Computed values

Formula & System & Method & Result \\
\hline
perfect crystal of fcc Cu & stretched perpendicular to the (551) plane at 0 K, zero lateral and shear strain, smallest unit cell, which cannot slip, positive values tensile & PBEsol & normal stress σ at a strain of 0% 0.1 GPa; normal stress σ at a strain of 3% 6.6 GPa; normal stress σ at a strain of 6% 11.6 GPa; normal stress σ at a strain of 9% 15.5 GPa; normal stress σ at a strain of 12% 18.4 GPa; normal stress σ at a strain of 15% 20.0 GPa \\
Σ11 (332)[1-10] symmetric tilt grain boundary in bcc Mo & loading along the GB normal at 0 K, no Poisson relaxation, 38-site bicrystal cell, narrowest dimension 4.5 Å, GB separation 13 Å, cutoff 450 eV, strain from clean bicrystal length L0, σ > 0 in tension & r2SCAN & normal stress σ at a strain of 14.25% 27.2 GPa \\
a perfect crystal of C11b MoSi2 & pulled normal to (101) at 0 K with the lateral lattice held and no shear, in its smallest cell, which allows no slip, tension positive & RPBE & normal stress σ at a strain of 0% 0.2 GPa; normal stress σ at a strain of 3% 11.2 GPa; normal stress σ at a strain of 6% 20.1 GPa; normal stress σ at a strain of 9% 27.0 GPa; normal stress σ at a strain of 12% 32.1 GPa; normal stress σ at a strain of 15% 35.5 GPa \\
defect-free single crystal of CsCl-type NiAl & stretched perpendicular to the (112) plane at 0 K, zero lateral and shear strain, smallest unit cell, which cannot slip, positive values tensile & r2SCAN & normal stress σ at a strain of 0% 0.1 GPa; normal stress σ at a strain of 3% 9.0 GPa; normal stress σ at a strain of 6% 15.6 GPa; normal stress σ at a strain of 9% 20.4 GPa; normal stress σ at a strain of 12% 23.9 GPa; normal stress σ at a strain of 15% 26.4 GPa \\